Relaxed structures from a DFT study of Ga on Ge's site next to Sb on Ge's site in GeO2 (P42/mnm)

They can include metastable forms and reference structures, such as a clean host or a free molecule. Learned potentials proposed many of the starting structures, and made any amorphous part.

A periodic cell (GaGe46O96Sb), relaxed in HSE06:
144
Lattice="0 8.8155 8.5845 8.8155 0 -8.5845 0 8.8155 -8.5845" pbc="T T T"
O 7.462 7.468 -14.309
Ge 8.813 8.813 -14.308
O 7.959 9.679 -12.878
Ge 6.582 10.991 -12.86
O 7.45 7.488 -11.462
Ge 4.407 8.816 -11.443
Ge 8.81 8.815 -11.447
O 5.754 10.163 -11.435
O 7.464 11.873 -11.442
O 7.937 5.286 -10.099
Ge 6.626 6.597 -10.032
O 5.262 7.961 -10.019
O 3.552 9.671 -10.019
O 7.962 9.678 -10.015
Ge 6.614 11.023 -10.005
O 5.269 12.371 -10.015
O 7.958 14.08 -9.988
O 7.422 3.015 -8.586
Ge 4.412 4.412 -8.587
O 5.749 5.766 -8.592
O 3.057 7.466 -8.582
O 7.456 7.474 -8.592
Ge 4.407 8.816 -8.599
Ge 8.811 8.811 -8.587
O 1.357 10.157 -8.592
O 5.757 10.166 -8.582
O 3.065 11.865 -8.592
O 7.465 11.874 -8.575
O 7.957 0.849 -7.152
Ge 6.578 2.171 -7.188
O 5.256 3.55 -7.152
O 3.557 5.265 -7.153
O 7.917 5.306 -7.173
Ge 6.591 6.631 -7.161
O 0.856 7.966 -7.153
O 5.256 7.966 -7.156
O 3.557 9.665 -7.156
O 7.958 9.666 -7.153
Ge 2.223 11 -7.161
O 5.257 12.366 -7.153
Ge 6.607 15.431 -7.154
Ge 2.205 6.614 -7.15
Ge 6.609 11.018 -7.15
O 7.959 14.079 -7.146
O 5.749 1.342 -5.727
O 7.426 3.02 -5.722
O 3.059 3.055 -5.725
Ge 4.404 4.406 -5.724
O 1.354 5.763 -5.724
O 5.759 5.76 -5.714
O 3.061 7.47 -5.721
O 7.462 7.464 -5.714
Ge 4.407 8.816 -5.728
O 1.352 10.167 -5.714
O 5.753 10.162 -5.721
O 3.055 11.871 -5.714
O 7.46 11.869 -5.724
Ge 4.41 13.225 -5.724
Ge 8.815 13.223 -5.72
O 5.754 14.576 -5.725
O 5.27 3.553 -4.294
O 3.56 5.261 -4.294
Ge 2.204 6.613 -4.291
Ge 6.576 6.646 -4.281
O 0.853 7.968 -4.294
O 5.253 7.97 -4.292
O 3.561 9.662 -4.292
O 7.961 9.663 -4.294
Ge 2.237 10.985 -4.281
Ge 6.609 11.018 -4.291
O 5.254 12.37 -4.294
O 3.544 14.079 -4.294
O 7.96 14.079 -4.308
Ge 6.609 15.429 -4.296
Ge 2.232 15.456 -4.276
O 5.258 16.78 -4.294
O 7.942 5.28 -4.219
O 0.871 12.351 -4.219
O 3.08 3.043 -2.878
Ge -0.001 4.408 -2.875
Ge 4.407 4.404 -2.862
O 1.358 5.767 -2.874
O 5.753 5.764 -2.857
O 3.061 7.47 -2.863
O 7.459 7.47 -2.857
Ge 4.407 8.816 -2.852
O 1.355 10.162 -2.857
O 5.753 10.162 -2.863
O 3.061 11.868 -2.857
O 7.456 11.865 -2.874
Ge 4.407 13.228 -2.862
O 1.35 14.574 -2.857
O 5.734 14.588 -2.878
O 3.06 16.284 -2.85
Ge -0.001 13.223 -2.794
O 0.877 3.53 -1.515
Ge 2.188 2.219 -1.447
O 3.56 5.26 -1.436
Ge 2.201 6.61 -1.435
Ge 6.603 6.619 -1.424
O 0.851 7.969 -1.436
O 5.262 7.96 -1.435
O 3.552 9.671 -1.435
O 7.963 9.663 -1.436
Ge 2.211 11.012 -1.424
Ge 6.612 11.021 -1.435
O 0.855 12.367 -1.404
O 5.254 12.372 -1.436
O 3.545 14.076 -1.431
Ge 2.2 15.424 -1.421
O 0.852 16.769 -1.431
Ga -0.001 4.408 -0.075
Ge 0.003 0.005 -0.002
Ge 4.402 4.404 -0.002
O 1.392 5.801 -0.001
O 5.756 5.759 0.002
O 3.084 7.493 -0.016
O 7.464 7.467 0.002
Ge 4.407 8.816 -0.001
O 5.73 10.139 -0.016
O 1.35 10.164 0.002
O 3.058 11.873 0.002
Ge -0.001 13.223 0.026
O 1.349 14.573 0.009
O 0.897 3.51 1.411
O 3.558 5.266 1.432
Ge 2.236 6.645 1.396
O 0.857 7.967 1.432
O 5.261 7.961 1.433
O 3.552 9.67 1.433
Ge 2.207 11.016 1.431
O 0.854 12.368 1.439
Sb -0.001 4.408 2.85
O 1.387 5.796 2.862
O 3.065 7.474 2.857
Ge 0.001 8.819 2.861
Ge 4.407 8.816 2.861
O 1.352 10.163 2.86
O 0.855 7.952 4.291
O 3.556 9.666 4.291
Ge 2.205 11.018 4.288
O 0.854 12.368 4.277
Ge 0.003 8.816 5.722
O 1.364 10.143 5.707

A periodic cell (GaGe46O96Sb), relaxed in DD-r2SCAN (24.9% exact exchange):
144
Lattice="0 8.7384 8.5328 8.7384 0 -8.5328 0 8.7384 -8.5328" pbc="T T T"
O 7.4 7.406 -14.224
Ge 8.736 8.735 -14.223
O 7.888 9.597 -12.802
Ge 6.524 10.894 -12.784
O 7.388 7.426 -11.395
Ge 4.369 8.739 -11.376
Ge 8.734 8.738 -11.379
O 5.701 10.071 -11.367
O 7.402 11.771 -11.375
O 7.865 5.243 -10.04
Ge 6.566 6.541 -9.973
O 5.219 7.889 -9.959
O 3.519 9.588 -9.959
O 7.89 9.596 -9.956
O 5.226 12.26 -9.956
Ge 6.557 10.926 -9.947
O 7.887 13.959 -9.93
O 7.361 2.992 -8.535
Ge 4.373 4.373 -8.537
O 5.695 5.714 -8.542
O 3.033 7.403 -8.532
O 7.394 7.412 -8.542
Ge 4.369 8.739 -8.548
Ge 8.735 8.734 -8.537
O 1.344 10.065 -8.542
O 5.704 10.074 -8.532
O 3.042 11.763 -8.542
O 7.403 11.773 -8.525
O 7.885 0.844 -7.11
Ge 6.521 2.152 -7.146
O 5.213 3.517 -7.11
O 3.524 5.221 -7.111
O 7.845 5.262 -7.131
Ge 2.186 6.556 -7.108
Ge 6.533 6.574 -7.12
O 0.852 7.893 -7.111
O 5.213 7.894 -7.113
O 3.525 9.583 -7.113
O 7.886 9.584 -7.111
Ge 2.204 10.903 -7.12
Ge 6.552 10.922 -7.108
O 5.214 12.256 -7.111
O 7.888 13.958 -7.104
Ge 6.55 15.296 -7.112
O 5.695 1.327 -5.694
O 3.036 3.031 -5.692
O 7.363 2.994 -5.689
Ge 4.366 4.368 -5.69
O 1.34 5.709 -5.691
O 5.706 5.707 -5.68
O 3.037 7.406 -5.688
O 7.4 7.401 -5.68
Ge 4.369 8.739 -5.694
O 1.337 10.076 -5.681
O 5.701 10.071 -5.688
O 3.032 11.77 -5.68
O 7.398 11.768 -5.691
Ge 4.372 13.109 -5.69
O 5.702 14.446 -5.692
O 5.227 3.519 -4.269
O 3.526 5.218 -4.27
Ge 2.186 6.555 -4.267
Ge 6.521 6.587 -4.256
O 0.848 7.896 -4.27
O 5.21 7.897 -4.267
O 3.527 9.58 -4.267
O 7.889 9.581 -4.27
Ge 2.217 10.891 -4.256
Ge 6.552 10.922 -4.267
O 5.212 12.259 -4.27
O 3.511 13.958 -4.269
O 7.888 13.958 -4.283
Ge 2.214 15.322 -4.252
Ge 6.552 15.294 -4.272
O 5.215 16.631 -4.269
O 7.871 5.236 -4.196
O 0.867 12.241 -4.196
O 3.056 3.019 -2.862
Ge 0 4.369 -2.858
O 1.343 5.713 -2.859
O 7.394 11.764 -2.859
O 5.681 14.458 -2.862
Ge 4.369 4.365 -2.846
O 5.701 5.71 -2.841
O 3.037 7.407 -2.847
O 7.397 7.407 -2.841
Ge 4.369 8.739 -2.836
O 1.34 10.07 -2.841
O 5.701 10.07 -2.847
O 3.037 11.767 -2.841
Ge 0 13.108 -2.778
Ge 4.369 13.112 -2.846
O 1.336 14.444 -2.842
O 3.036 16.145 -2.835
O 0.873 3.496 -1.508
Ge 2.172 2.197 -1.44
O 3.527 5.216 -1.429
Ge 2.181 6.551 -1.427
Ge 6.547 6.561 -1.417
O 0.846 7.896 -1.429
O 5.219 7.888 -1.428
O 3.518 9.589 -1.428
O 7.891 9.581 -1.429
Ge 2.191 10.916 -1.417
Ge 6.556 10.926 -1.427
O 0.851 12.256 -1.397
O 5.211 12.261 -1.429
O 3.512 13.955 -1.423
Ge 2.181 15.289 -1.414
O 0.847 16.62 -1.423
Ga 0 4.369 -0.076
Ge 0.003 0.005 -0.004
Ge 4.364 4.366 -0.004
O 1.377 5.747 -0.002
O 5.703 5.705 0.001
O 3.059 7.429 -0.017
O 7.402 7.404 0.001
Ge 4.369 8.739 -0.003
O 5.679 10.048 -0.017
O 1.336 10.073 0.001
O 3.034 11.772 0.001
Ge 0 13.108 0.025
O 1.335 14.443 0.008
O 0.893 3.476 1.401
O 3.525 5.222 1.422
Ge 2.217 6.587 1.387
O 0.852 7.895 1.422
O 5.219 7.889 1.422
O 3.519 9.588 1.422
Ge 2.188 10.92 1.421
O 0.85 12.257 1.429
Sb 0 4.369 2.83
O 1.375 5.745 2.844
O 3.042 7.412 2.839
Ge 0.001 8.742 2.842
Ge 4.369 8.739 2.842
O 1.338 10.072 2.841
Ge 0 13.108 2.846
O 0.85 7.88 4.264
O 3.523 9.584 4.263
Ge 2.186 10.922 4.261
O 0.85 12.257 4.25
Ge 0.004 8.739 5.687
O 1.35 10.051 5.671

A periodic cell (GaGe46O96Sb), relaxed in r2SCAN:
144
Lattice="0 8.8232 8.6103 8.8232 0 -8.6103 0 8.8232 -8.6103" pbc="T T T"
O 7.47 7.476 -14.354
Ge 8.821 8.82 -14.353
O 7.966 9.689 -12.918
Ge 6.588 11 -12.9
O 7.458 7.496 -11.498
Ge 4.411 8.823 -11.479
Ge 8.819 8.823 -11.482
O 5.758 10.17 -11.471
O 7.472 11.884 -11.478
O 7.944 5.29 -10.128
Ge 6.632 6.603 -10.063
O 5.268 7.966 -10.05
O 3.554 9.68 -10.05
O 7.969 9.688 -10.047
Ge 6.62 11.032 -10.037
O 5.275 12.381 -10.047
O 7.965 14.093 -10.02
O 7.432 3.021 -8.613
Ge 4.416 4.416 -8.614
O 5.752 5.771 -8.619
O 3.061 7.473 -8.609
O 7.464 7.482 -8.619
Ge 4.411 8.823 -8.626
Ge 8.819 8.819 -8.614
O 1.358 10.165 -8.619
O 5.761 10.174 -8.609
O 3.07 11.876 -8.619
O 7.473 11.885 -8.602
O 7.963 0.851 -7.176
Ge 6.584 2.173 -7.212
O 5.263 3.552 -7.176
O 3.559 5.271 -7.176
O 7.923 5.311 -7.202
Ge 2.207 6.619 -7.173
Ge 6.597 6.637 -7.185
O 0.859 7.972 -7.176
O 5.263 7.972 -7.178
O 3.56 9.675 -7.178
O 7.964 9.675 -7.176
Ge 2.225 11.01 -7.185
Ge 6.615 11.028 -7.173
O 5.263 12.376 -7.176
O 7.966 14.092 -7.168
Ge 6.613 15.445 -7.176
O 5.752 1.341 -5.746
O 7.432 3.021 -5.741
O 3.064 3.059 -5.743
Ge 4.408 4.41 -5.742
O 1.354 5.766 -5.742
O 5.764 5.763 -5.732
O 3.065 7.477 -5.74
O 7.471 7.471 -5.732
Ge 4.411 8.823 -5.746
O 1.351 10.176 -5.732
O 5.758 10.17 -5.74
O 3.059 11.883 -5.732
O 7.468 11.88 -5.742
Ge 4.414 13.237 -5.742
O 5.759 14.588 -5.743
O 5.277 3.555 -4.308
O 3.562 5.267 -4.309
Ge 2.207 6.619 -4.305
Ge 6.583 6.651 -4.295
O 0.855 7.974 -4.309
O 5.259 7.975 -4.306
O 3.563 9.671 -4.306
O 7.968 9.673 -4.309
Ge 2.239 10.995 -4.295
Ge 6.616 11.028 -4.305
O 5.261 12.38 -4.309
O 3.546 14.092 -4.308
O 7.966 14.092 -4.321
Ge 6.616 15.442 -4.311
Ge 2.235 15.47 -4.29
O 5.264 16.794 -4.308
O 7.948 5.287 -4.232
O 0.875 12.36 -4.232
O 3.084 3.047 -2.888
Ge 0 4.412 -2.884
Ge 4.411 4.408 -2.872
O 1.358 5.77 -2.884
O 5.757 5.768 -2.867
O 3.065 7.477 -2.873
O 7.467 7.478 -2.867
Ge 4.411 8.823 -2.862
O 1.355 10.169 -2.867
O 5.757 10.17 -2.873
O 3.066 11.879 -2.867
O 7.465 11.877 -2.884
Ge 4.412 13.239 -2.872
O 1.351 14.586 -2.867
O 5.738 14.6 -2.888
O 3.065 16.3 -2.86
Ge 0 13.235 -2.803
Ge 2.191 2.221 -1.453
O 0.878 3.533 -1.518
O 3.562 5.265 -1.442
Ge 2.203 6.615 -1.44
Ge 6.61 6.625 -1.43
O 0.853 7.974 -1.442
O 5.268 7.966 -1.44
O 3.554 9.681 -1.44
O 7.97 9.673 -1.442
Ge 2.213 11.022 -1.43
Ge 6.62 11.032 -1.44
O 0.858 12.377 -1.409
O 5.261 12.382 -1.442
O 3.547 14.089 -1.436
Ge 2.202 15.438 -1.427
O 0.854 16.783 -1.436
Ga 0 4.412 -0.077
Ge 0.004 0.005 -0.004
Ge 4.407 4.408 -0.004
O 1.39 5.803 -0.003
O 5.76 5.762 0.001
O 3.088 7.5 -0.018
O 7.472 7.475 0.001
Ge 4.411 8.823 -0.002
O 5.735 10.147 -0.018
O 1.35 10.172 0.001
O 3.063 11.884 0.001
Ge 0 13.235 0.025
O 1.349 14.585 0.008
O 0.899 3.512 1.409
O 3.56 5.271 1.435
Ge 2.238 6.651 1.399
O 0.859 7.972 1.435
O 5.268 7.967 1.436
O 3.555 9.68 1.436
Ge 2.209 11.025 1.434
O 0.857 12.378 1.442
Sb 0 4.412 2.856
O 1.39 5.802 2.869
O 3.07 7.482 2.864
Ge 0.002 8.827 2.868
Ge 4.411 8.823 2.868
O 1.352 10.171 2.867
Ge 0 13.235 2.872
O 0.857 7.958 4.302
O 3.559 9.676 4.302
Ge 2.207 11.028 4.3
O 0.857 12.378 4.289
Ge 0.004 8.824 5.738
O 1.364 10.151 5.723
